one molybdenum atom on an unsupported, defect-free monolayer of 1T-SnS2, where it lands, in a periodic sheet of 48 atoms
functional: HSE06+rVV10 on r2SCAN+rVV10 geometries
remark: the spin state depends on the k-mesh
E_HOMO − E_vac (atom side): -5.41 eV
lowest unoccupied level relative to vacuum on the atom side: -4.91 eV

a regular Zn-O bond near the interface of amorphous HfO2 on amorphous InGaZnO4, 0.4 Å into the amorphous HfO2 from interface 1, total charge 0, reaction: among the atoms of Zn-O + HF, a step that breaks Ga-O, Ga-O, Zn-O, Zn-O, O-H, Hf-O and Hf-O and forms Zn-O, O-H and Hf-O
functional: r²SCAN
remark: one path at one site in one model; not checked against measurements
ΔE_rxn: -0.17 eV

Si0.5Ge0.5(100)-2×1 with 1 ML of H (one on every dimer atom), Al atom (bonded to H and 3 Cl) of intact adsorbed AlCl3, coverage 0.82 per nm²
functional: r2SCAN on r2SCAN+rVV10 geometries
remark: one random arrangement of the alloy
net Bader charge of the aluminum atom in the ground state: 2.35 e
Bader atomic charge q(Al) in the core-hole final state, hole charge counted: 2.43 e
adsorbate's uptake of Bader electrons in response to core ionisation (overstates the charge transfer): 0.25

polar orthorhombic HfO2 with Ce substituting for 6.25% of the cations, (111) film at +3% biaxial strain, one quasi-random Hf30Ce2O64 cell, uniform polarization reversal through the tetragonal structure
functional: r²SCAN
remark: not checked against measurements; the tetragonal structure is distorted
polarization reversal barrier: 26.8 meV per formula unit
ΔE between final and initial polarization states, E_final − E_initial, with dopants kept on their original sites: -5.8 meV per formula unit
spontaneous polarisation along c, taken as half the switched charge: 38.0 μC/cm2

GaN (wurtzite), Mg content 25% and Nb content 12.5% of cation sites, stress-free, one quasi-random Ga30Mg12Nb6N48 cell, uniform polarization reversal through the layered hexagonal structure
functional: HSE06 on r2SCAN+rVV10 geometries
theoretical VBM–CBM gap (at the transition state): 1.97 eV

substrate-free Hf0.5Zr0.5O2 film 16 cation layers thick, cut parallel to the (112) plane of the tetragonal P42/nmc crystal, indexed on a 3.6 × 3.6 × 5.2 Å cell, Hf and Zr in alternate planes, bare
functional: LDA on r2SCAN+rVV10 geometries
remark: not checked against measurements
ΔE_bulk of the parent phase relative to the m-phase (P21/c): 84.7 meV per cation

rutile stannic oxide, Mg_{Sn} defect, charge +1, spin 3/2, about Cs symmetry, nucleus: Sn with 6 O at 2.01 to 2.16 Å, 2.16 Å from the atom with the most spin, mean of 2 alike
functional: DD-PBE0 on HSE06 geometries
remark: a lower, rearranged state exists; the ground state is unsure
N↑ − N↓ in the atom's Voronoi cell: -0.006 electrons

splitting of adsorbed Ta(NH2)I2 into adsorbed Ta(NH)I2 and one hydrogen adatom on the nitrogen-terminated (10-11) plane of epsilon-phase TaN
functional: harmonic transition-state theory on RPBE//rev-vdW-DF2
base-10 logarithm of the forward reaction rate constant in s⁻¹ at 200 °C: 3.6
base-10 logarithm of the forward reaction rate constant in s⁻¹ at 300 °C: 5.2
base-10 logarithm of the forward reaction rate constant in s⁻¹ at 400 °C: 6.3
log10 of the backward rate constant in site⁻¹ s⁻¹ at 300 °C and unit coverages: -7.3